First-principles data

1. rhombohedral HgSr<sub>2</sub>B<sub>2</sub>O<sub>6</sub> (R-3m), ε<sub>biax</sub> = -1% in the (0001) plane: HSE06@PBE calculated band gap 3.13 eV
2. orthorhombic GaB<sub>3</sub>N<sub>2</sub>As<sub>2</sub> (Pmm2): HSE06@PBE calculated band gap 0.72 eV
3. cubic InAg<sub>2</sub>Mg (Fm-3m), uniaxial strain ∥ [111]: -4.5%: GGA-PBEsol calculated band gap 0.00 eV
4. rhombohedral Zr<sub>2</sub>FeCuO<sub>6</sub> (R3): HSE calculated band gap 1.48 eV
5. orthorhombic GeSi<sub>2</sub>O<sub>6</sub> (C222), ε<sub>biax</sub> = +1.5% in the (001) plane: HSE06@PBE calculated band gap 6.51 eV
6. tetragonal ordered HfSn<sub>0.5</sub>Si<sub>0.5</sub>O<sub>4</sub> (I-4m2), ε<sub>biax</sub> = +3% in the (001) plane: HSE06@PBE calculated band gap 4.98 eV
7. hexagonal CuCo (P-6m2): rSCAN calculated band gap 0.00 eV
8. Y2GaN3 (I4/mmm): WC calculated band gap 0.61 eV
9. cubic Mo<sub>2</sub>NbTi (Fm-3m): r2SCAN+rVV10 calculated band gap 0.00 eV
10. orthorhombic SnGeSi<sub>4</sub> (Imm2), +1.5% (001) biaxial strain, out-of-plane dimension fixed: HSE06@PBE calculated band gap 0.82 eV
11. monoclinic ReMo<sub>2</sub>WS<sub>8</sub> (Cm), uniaxial strain ∥ [010]: -1.5%: PBE+D3(BJ) calculated band gap 0.00 eV
12. wurtzite BP (P6<sub>3</sub>mc): GGA-PBE calculated band gap 1.08 eV; vs observed: BP (adamantine, F-43m): band gap = 2.0 eV (300 K)
13. orthorhombic NiCoB (Fmmm), P = 16 GPa: GGA-PBEsol calculated band gap 0.00 eV
14. beta-SnSe, uniaxial strain ∥ [001]: +1.6%: HSE06@PBE calculated band gap 0.63 eV; vs observed: unstrained SnSe (phase not stated): band gap = 0.9 eV (indirect, bulk)
15. PtNiTe2 (R3m), +1.5% biaxial strain in the (0001) plane: r2SCAN+rVV10 calculated band gap 0.00 eV
16. monoclinic GaIn<sub>5</sub>As<sub>6</sub> (Cm): HSE calculated band gap 0.41 eV